Simulation summary

compound  symmetry  case  method  surface energy [J/m2]
CuBe2GaSe4 (copper beryllium gallium selenide)  I-4  (110) slab  r2SCAN+rVV10  1.04
Zr6Cu16Al7 intermetallic  Fm-3m  (111) slab  DFT (r2SCAN)  2.01
Hf3Zr6O  Cmc21  (100) surface  DFT (r2SCAN)  1.92
Ga16Te8Se31S  Cm  (20-1) surface  DFT (r2SCAN)  0.23
Fe8Co2Ga intermetallic  C2/m  (601) slab  DFT (r2SCAN)  2.42
Pb4MnSn11Te16 (lead manganese tin telluride)  Cm  (20-1) slab  r2SCAN+rVV10  0.34
Tl5Nb2S4Br9  Immm  (121) slab  r2SCAN+rVV10  0.27
Bi2O2(SO3)  P1  (100) slab  DFT (r2SCAN)  0.47